Calculated properties

Formula  Space group  Case  Functional  Remark  Result
N2 adsorbed on the hydroxylated (-111) surface of monoclinic HfO2 carrying 2.3 terminal OH, 2.3 bridging OH and 2.3 H2O per nm²  -  associative (non-dissociative) adsorption at 0.76 nm⁻²  r²SCAN+rVV10  -  adsorbate charge state from Bader charge analysis (net charge, electron gain negative) -0.01 e; adsorption-induced vacuum level shift -0.11 eV
clean α-Al2O3(0001)  -  Mo atom (in Cl4Mo; bonded to 4 Cl, and to 3 O of the surface) of the adsorbed product of the step MoCl5 → MoCl4* + Cl*, adsorbate coverage of 0.73 per nm²  HSE06 ΔSCF on r²SCAN+rVV10 geometries  not checked against measurements; the product may have lower forms; less sure, as electrons probably drifted into a level that the hole pulls down; about the mean of a spin-split line; functionals disagree widely; less sure for a transition metal in a compound  core-level Mo 3d5/2 binding-energy shift (relative to Mo bonded to 6 C in gaseous hexacarbonylmolybdenum) 2.79 eV
Si–N bond-breaking reaction between NH2O⁻ and a cluster mimicking silicon nitride (Si(OH)3-NHSiH3) under aqueous conditions  -  explicit solvation by 3 further H2O, 1 mol dm⁻³ etchant, by an associative mechanism  LC-ωPBE-D3(BJ)/SMD//B3LYP-D4  this method missed its lab check  reactant-complex free energy at 25 °C, referenced to the free reactants -14.2 kJ mol⁻¹; G(TS1) − G(separated reactants) for Si–O formation at 25 °C 24.6 kJ mol⁻¹; free-energy difference at 25 °C (first intermediate, an adduct, minus separated reactants) -4.5 kJ mol⁻¹; G(TS2) − G(separated reactants) for H transfer at 25 °C 38.8 kJ mol⁻¹; free energy of intermediate 2 (an adduct) with respect to the isolated reactants at 25 °C 32.9 kJ mol⁻¹; ΔG of the product complex vs. separated reactants (25 °C) -25.2 kJ mol⁻¹
wurtzite ZnO  #186  oxygen divacancy (VO–VO), spin magnetic moments of 1 and 0 μB in charge states +3 and +2, respectively  r2SCAN  one charge is never the lowest (negative U); the pair isn't bound at some charges; one charge would lose its carrier to a band  mass-weighted displacement ΔQ between charge states +3 and +2 5.67 amu^½ Å; maximum displacement of any atom between the q = +3 and q = +2 geometries 0.42 Å
complex of RuCl4 with atomic hydrogen that precedes the gas-phase abstraction yielding RuCl3 and HCl  -  multiplicity = 2  ωB97X-D3(BJ)  a ground state's spin is unsure; spin-contaminated  entropy with respect to the infinitely separated reactants (298 K, 1 bar) -93.6 J/(mol K)
electron-attachment-induced fragmentation of vapor-phase PtOBr2 into PtBr2⁻ and neutral O  -  -  CCSD(T)//ωB97X-D3(BJ)  not checked against measurements; a ground state's spin is unsure  0 K thermochemical threshold energy -1.10 eV
CrB-type WB  -  -  RPBE  not checked against measurements  square of the intraband plasma energy along the a axis 41.6 eV²; b-axis Drude plasma energy squared 50.6 eV²; cc component of the squared intraband plasma frequency, (ħω_p,cc)² 61.5 eV²
Ni  #225  adsorbed atomic O on the (111) surface, (557) vicinal, no reconstruction, ⟨110⟩/{100} steps, terrace width 12.0 Å, O at step sites 7.3 Å apart along the edge, coordination: 2 Ni_edge  PBEsol  not checked against measurements; on a coarse k-mesh; may be a saddle  energy relative to the most stable step site 0.29 eV
the aqueous cleavage of the Zr-N bond of ZrF3-NHZr(OH)3 (a cluster model of the oxidised surface of a nitride of Zr) by H2O2 (keeping its O-O bond)  -  3 further explicit waters, etchant at 1 mol/L, a path on which the metal first binds the new group  LC-ωPBE-D3(BJ)/SMD//B3LYP-D4  this method missed its lab check; includes the metal's uptake of water; the metal may hold too few waters; forms with a further bridge, which can be much lower, were left out  reactant-complex free energy at 25 °C, referenced to the free reactants -158.4 kJ mol⁻¹; G(TS1) − G(separated reactants) for Zr–O formation at 25 °C -126.2 kJ mol⁻¹; ΔG for forming the first intermediate, with the bond unbroken and a new non-water ligand on the metal, from the separate reactants at 25 °C -147.5 kJ mol⁻¹; Gibbs energy of the 2nd intermediate with respect to the infinitely separated reactants at 25 °C (bond retained, new group other than water coordinated to the metal) -167.2 kJ mol⁻¹; Gibbs energy of the third transition state relative to the separated reactants (Zr-O forms and Zr-N breaks, 25 °C) -113.4 kJ/mol; ΔG of the product complex vs. separated reactants (25 °C) -202.0 kJ mol⁻¹
methylated a-SiO2 slab modeling SiOCH, bearing 2.8 Si-CH3 groups and 1.4 OH groups per nm²  -  reaction O-H* + WCl5 → O-WCl4* + HCl, surface cell area 1.45 nm²  rev-vdW-DF2//r²SCAN+rVV10  not checked against measurements; one patch of a glass that a learned potential made; the slab may have a lower form  reaction energy from the separated reactants to the adsorbed products -0.50 eV; ΔE_rxn (separated reactants → separated products) -0.36 eV; E_des of the gaseous product 0.14 eV
zinc-blende-type AlN alloyed with B at a cation fraction of 16.7%  -  unstressed, disorder represented by a single Al40B8N48 quasirandom cell  r²SCAN+rVV10  not checked against measurements  ΔE relative to wurtzite 30.4 meV per formula unit
trimethyl(pyrrolidino)silane adsorbed on bare Cu2O(111)  -  coverage 0.81 per nm², intact  ωB97M-V//r²SCAN+rVV10  not checked against measurements  binding energy to the surface (negative if bound) -1.63 eV
H interstitial in amorphous In-Ga-Zn-O (In:Ga:Zn = 2:1:1)  -  32 electron-trapping sites sampled, Fermi level at the CBM  r2SCAN  a learned potential made the glass  fraction of sites for which q = +1 is the stable charge state 100 %
melt-quenched amorphous InGaZnO4 (quench rate 270 K/ps)  -  O atom (bonded to 1 In, 1 Ga and 1 Zn at 1.80 to 2.22 Å), defect-free, melt-quenched sample 8  r2SCAN  such values missed their lab check; a learned potential made the glass  C_Q(¹⁷O) 5.30 MHz; quadrupole asymmetry parameter η 0.56
MoI* → Mo* + I* on Mo(110)  -  -  rev-vdW-DF2  this method puts whole depositions too far uphill  energy change of the surface reaction, each species adsorbed on its own -0.11 eV
YAG (Y3Al5O12)  #230  Hf on the Y site (HfY)  DD-RSH-CAM  -  nearest-neighbour Hf–O distance, charge state +1 2.18 Å; Δr(Hf) from the lattice site, q = +1 0.01 Å; nearest-neighbour Hf–O distance, charge state 0 2.25 Å; Δr(Hf) from the lattice site, q = 0 0.01 Å; nearest-neighbour Hf–O distance, charge state -1 2.19 Å; Δr(Hf) from the lattice site, q = -1 0.27 Å
bare W(100)  -  one impact of a neutral 8 eV He atom, incident along the normal, on a line that passes 1.16 Å from W at the top and 1.63 Å from W at the top, slab at 0 K, depths below the host's highest atom, negative above it  r²SCAN molecular dynamics  one trajectory, not a mean  increase in potential energy at t = 85.3 fs 0.61 eV
reaction Ru(EtCp)* + H* → Ru* + EtCpH* on Al-terminated RuAl(100)  -  EtCpH: 1-ethylcyclopentadiene  optB88-vdW//rev-vdW-DF2  the same calculation in rev-vdW-DF2 missed its lab check; the saddle is only one stage's, and another may be higher; a much lower path may exist; DFT didn't follow the whole path  activation energy relative to the separately adsorbed reactants 2.59 eV
a-SiC:H (42 at.% H, Si40C44H60)  -  reaction Si-H + HF → Si-F + H2 of one molecule with one Si-H bond, cleavage of one typical 1.51 Å bond between the attacked Si (bonded to 1 H, 3 C) and H (bonded to 1 Si)  rev-vdW-DF2 on r²SCAN+rVV10 geometries  the same calculation in r2SCAN+rVV10 missed its lab check on reaction energies; the glass is a bond-switching model  ΔEr (free gas + empty glass → reacted glass + free gaseous byproduct, < 0 if favorable) -1.29 eV
single Rh atom adsorbed at a close-packed step of Ta(110)  -  -  RPBE  -  total-energy difference, adatom at the base of the step minus adatom on the terrace -0.454 eV
H2 adsorbed on Rh(111) already carrying 13.9 H adatoms per square nanometre  -  supercell area of 1.01 nm²  rev-vdW-DF2  this method missed its lab check on clean surfaces; it may split as it lands  change in E_ads with respect to the pristine surface (positive = less strongly bound) 0.27 eV
Ru  #225  intrinsic stacking fault on (111), 2% in-plane biaxial compression  r2SCAN  not checked against measurements  fault energy per unit area -458 mJ/m²
F/NH-terminated amorphous Si3N4 (4.3 F nm⁻², 4.3 NH nm⁻²)  -  reaction N-H* + MoCl5 → N-MoCl4* + HCl, surface cell area 1.16 nm²  r²SCAN+rVV10  not checked against measurements; its edge-sharing tetrahedra may be unusually reactive; one patch of a glass that a learned potential made; the slab has a lower form  reaction energy from the separated reactants to the adsorbed products -0.85 eV; ΔE_rxn (separated reactants → separated products) -0.43 eV; E_des of the gaseous product 0.42 eV
water-solvated [ZrCl2(OH)2(H2O)2] complex  -  octahedral, spin multiplicity 1  ωB97M-V/SMD//B3LYP-D4 with 12 explicit outer waters  -  net IAO charge on the outer-sphere waters 0.24 e
Hf0.5Zr0.5O2:Te (Pca2₁, Te on 12.5% of cation sites)  -  fully relaxed, one Hf14Zr14Te4O64 SQS, uniform switching through the tetragonal P4_2/nmc structure  PBEsol  the same calculation in r2SCAN+rVV10 missed its lab check; the tetragonal structure is distorted; real films switch at far lower fields  forward-switching intrinsic Ec, from the steepest gradient of the energy–polarization path 24.2 MV/cm; Ec,int from the path's maximum slope, backward direction 28.9 MV/cm
HfZrO4  #7  O-H pair (O_{i}–H_{i}), polar orthorhombic phase, Hf and Zr in alternate (001) planes, charge +1, at a 3-fold site of O, C1 symmetry, local vibrational mode: the 4th highest of 4, a bend or wag of H across its bond to O  r2SCAN  may lie within the host's longitudinal optical band  proportion of the vibrational mode's kinetic energy localised on the hydrogen of the defect 0.82; squared amplitude of the normalised mass-weighted eigenvector on one O atom at a distance of 0.97 Å from the defect H 0.03
acetone adsorbed on bare CoSi2(111), ending in a Si-Co-Si trilayer  -  associative (non-dissociative) adsorption at 0.91 nm⁻²  r²SCAN+rVV10  not checked against measurements; a bond of the surface opens  binding energy to the surface (negative if bound) -1.25 eV
a-InZnO (In:Zn = 1:3)  -  nearest metal to an H on metal at interstitial H (charge -1)  LAK ΔSCF on r²SCAN geometries  not checked against measurements; a learned potential made the glass; some sites include a lasting rearrangement of the glass; most sites probably have a lower form  1σ of the Zn 2p CLS (N = 15 sites with Zn as that atom) 0.21 eV
electron-attachment-induced fragmentation of vapor-phase IrOCl into IrO⁻ and neutral Cl  -  -  CCSD(T)//ωB97X-D3(BJ)  not checked against measurements; some of this molecule's thresholds have a large triples correction; spin-contaminated  0 K thermochemical threshold energy 2.13 eV
single interstitial Mo atom in a-Ru37Ta37N26  -  atom relaxed after insertion at the largest voids, unweighted mean over sites  RPBE on r²SCAN geometries  not checked against measurements; a learned potential made the glass  insertion energy relative to bulk Mo 1.20 eV
oxygen vacancy (V_O) in the vicinity of the GeO2/Ge(001) interface  -  0.8 Å into the Ge from interface 2, Ge coordination 2  HSE06  one site in one model; this method missed its lab check  isotropic part of the 73Ge hyperfine tensor at the atom with the largest spin, charge state -1 -200.9 MHz
pristine Pt(111)  -  reaction MoO2Cl2 → MoO2Cl* + Cl* at a full inhibitor layer of ethanol (bound by EtOH → C2H5O* + ½ H2; 4.2 per nm²), less one molecule per cell,, cell footprint 1.67 nm², gas pressure set to 10 Pa  transition-state theory on r²SCAN+rVV10  not checked against measurements; a lower path may exist; from a constrained structure, not a true saddle; the product can fall back, so it assumes a further step that takes 1 s; the top may be a constrained point on the way into the layer; with estimated vibrations  log10 of the net turnover frequency in s⁻¹ at 250 °C, neglecting competing reactions -1.0; log10 of the net turnover frequency in s⁻¹ at 400 °C, neglecting competing reactions -3.7; log10 of the net turnover frequency in s⁻¹ at 550 °C, neglecting competing reactions -5.3